Calculated properties

According to ωB97M-V/SMD//B3LYP-D4, Si-O bond breaking by acid hydrolysis (H3O⁺, aqueous) in the SiF3-OSi(OH)3 cluster model of SiO2 (1 M etchant, 3 more waters treated explicitly, associative channel) (remark: this method missed its lab check; probably too high, as the hydronium must stay beside the bond) has an electronic energy of the third intermediate (an adduct) with respect to the isolated reactants of -18.3 kJ/mol, a ΔE_elec of TS4 (Si–O cleavage) vs. separated reactants of -10.2 kJ/mol and an Eel(product complex) − Eel(separated reactants) of -21.2 kJ/mol.
According to DFT (r2SCAN), interstitial C in a stack of amorphous HfO2 between Ru(0001) electrodes (1.0 Å from the electrode's outer plane at interface 1, 10.5×10¹³ per cm²) (remark: one site in one model) has a number of electrons the electrode gains from the defect, from Bader analysis of -0.70, a closest-neighbor bond length of the C atom, to Ru of 1.9 Å and a Q_Bader(C) of -0.83 e.
According to DFT-PBEsol, Co diffusing interstitially in baddeleyite-type HfO2 (path: the lowest for long-range travel within one plane, charge 0) (remark: not checked against measurements) has a migration barrier of 2.14 eV.
At the r2SCAN on r2SCAN+rVV10 geometries level, reacted Si2H6 (split into H2Si2 (on Ru) and 4 × H (on Ru)) on bare Ru(0001) slab (adsorbed at a surface density of 0.99 × 10¹⁴ per cm²) (remark: other products may be lower) shows a Φ_(surface+adsorbate) of 4.70 eV.
At the r2SCAN+rVV10//rev-vdW-DF2 level, I elimination from adsorbed cyclo[CH(SiI)CHCHCHCH] to adsorbed cyclo[CH(Si)CHCHCHCH] plus adsorbed I on the Si-terminated NiSi2(111) surface (remark: the same calculation in rev-vdW-DF2 missed its lab check) shows an Ea from the adsorbed reactant of 0.20 eV.
According to r2SCAN+rVV10, the reaction [C6H6N]H* + Hf(NMe2)4 → [C6H6N]Hf(NMe2)3* + HNMe2 (Hf(NMe2)4 = tetrakis(dimethylamido)hafnium) at a full inhibitor layer of aniline (bound by aniline → aniline*; 1.8 per nm²) on Pt(111) (clean surface) (lateral cell area: 1.67 nm²) has a Bader partial charge on the reacting H atom in the transition-state structure of 0.50 e and a Bader partial charge on the reacting Hf atom in the transition-state structure of 2.43 e.
According to rev-vdW-DF2//r2SCAN+rVV10, the reaction [C6H6N]* + HfCpCl3 → Cl* + [C6H6N]Hf(C5H5)Cl2 (HfCpCl3 = trichloro(cyclopentadienyl)hafnium) at a full inhibitor layer of aniline (bound by aniline → C6H6N* + ½ H2; 5.4 per nm²), less one molecule per cell, on Cu(111) (clean surface) (lateral cell area: 1.48 nm²) (remark: not checked against measurements; a lower path may exist) has a transition-state energy referenced to the reactants at infinite separation of 2.31 eV and an activation energy from the adsorbed state of 2.83 eV.
According to transition-state theory on ωB97M-V//r2SCAN+rVV10, tetrakis(dimethylamido)hafnium adsorbed on a full inhibitor layer of ethanol (bound by EtOH + OH* → C2H5O* + H2O; 5.4 per nm²), less one molecule per cell, on amorphous Al2O3 with 7.2 OH per nm² (1.11 nm² cell) (remark: not checked against measurements; one patch of a glass that a learned potential made; the slab has a lower form; with estimated vibrations) has an Arrhenius desorption activation energy of the intact molecule at 250 °C of 0.88 eV, a common logarithm of k_des in s⁻¹ for the molecularly adsorbed species leaving intact at 150 °C of 8.6, a common logarithm of k_des in s⁻¹ for the molecularly adsorbed species leaving intact at 250 °C of 10.6 and a common logarithm of k_des in s⁻¹ for the molecularly adsorbed species leaving intact at 350 °C of 12.0.